1. CdWN2 [P63/mmc]: Boltzmann equation in r²SCAN fractional contribution of intermode tunnelling to κph at room temperature from the phonon Boltzmann equation in r2SCAN 0.77 %, mean phonon Γ/ω at room temperature (r2SCAN BTE) 1.16 %
2. chalcopyrite MgGeAs2: Boltzmann equation in r²SCAN+rVV10 fractional contribution of intermode tunnelling to κph at room temperature from the phonon Boltzmann equation in r2SCAN 1.02 %, anisotropy factor κ_lat(max)/κ_lat(min) at room temperature from the BTE with the r2SCAN meta-GGA 1.11, r2SCAN BTE phonon thermal conductivity κph in the direction of poorest heat conduction at room temperature 14.26 W m-1 K-1, mean phonon Γ/ω at room temperature (r2SCAN BTE) 0.64 %, direction-averaged lattice contribution to the thermal conductivity at room temperature from Boltzmann transport theory at the r2SCAN level 14.80 W m-1 K-1
3. ZrAsS [Immm]: Boltzmann equation in r²SCAN+rVV10 fractional contribution of intermode tunnelling to κph at room temperature from the phonon Boltzmann equation in r2SCAN 0.69 %, mean phonon Γ/ω at room temperature (r2SCAN BTE) 0.49 %
4. Y2AgS [Cmcm, orthorhombic]: Boltzmann equation in r²SCAN fractional contribution of intermode tunnelling to κph at room temperature from the phonon Boltzmann equation in r2SCAN 3.00 %, mean phonon Γ/ω at room temperature (r2SCAN BTE) 1.30 %
5. YSbO4 [P-1, triclinic]: Boltzmann equation in r²SCAN fractional contribution of intermode tunnelling to κph at room temperature from the phonon Boltzmann equation in r2SCAN 7.72 %, anisotropy factor κ_lat(max)/κ_lat(min) at room temperature from the BTE with the r2SCAN meta-GGA 1.49, r2SCAN BTE phonon thermal conductivity κph in the direction of poorest heat conduction at room temperature 4.34 W m-1 K-1, mean phonon Γ/ω at room temperature (r2SCAN BTE) 1.49 %, r²SCAN-calculated mean κph at room temperature 5.61 W m-1 K-1
6. MgZn4Te5 [I-4m2, tetragonal]: Boltzmann equation in r²SCAN+rVV10 fractional contribution of intermode tunnelling to κph at room temperature from the phonon Boltzmann equation in r2SCAN 1.14 %, r2SCAN+rVV10 anisotropy ratio (max/min) of the lattice thermal conductivity at room temperature 1.58, minimum over directions of the lattice thermal conductivity (LTC) at room temperature using r²SCAN with a dispersion correction 8.64 W m-1 K-1, mean relative phonon linewidth at room temperature (dispersion-corrected r2SCAN) 1.1 %, direction-averaged lattice contribution to the thermal conductivity at room temperature from Boltzmann transport theory at the r2SCAN level 11.96 W m-1 K-1
7. Zn4Te3Se [R3m, rhombohedral]: Boltzmann equation in r²SCAN fractional contribution of intermode tunnelling to κph at room temperature from the phonon Boltzmann equation in r2SCAN 2.00 %, anisotropy factor κ_lat(max)/κ_lat(min) at room temperature from the BTE with the r2SCAN meta-GGA 1.10, r2SCAN BTE phonon thermal conductivity κph in the direction of poorest heat conduction at room temperature 9.28 W m-1 K-1, mean phonon Γ/ω at room temperature (r2SCAN BTE) 1.20 %, r²SCAN-calculated mean κph at room temperature 9.91 W m-1 K-1
8. Zn3In2Te6 [R3]: Boltzmann equation in r²SCAN fractional contribution of intermode tunnelling to κph at room temperature from the phonon Boltzmann equation in r2SCAN 2.31 %, anisotropy factor κ_lat(max)/κ_lat(min) at room temperature from the BTE with the r2SCAN meta-GGA 1.01, r2SCAN BTE phonon thermal conductivity κph in the direction of poorest heat conduction at room temperature 3.04 W m-1 K-1, mean phonon Γ/ω at room temperature (r2SCAN BTE) 1.53 %, r²SCAN-calculated mean κph at room temperature 3.06 W m-1 K-1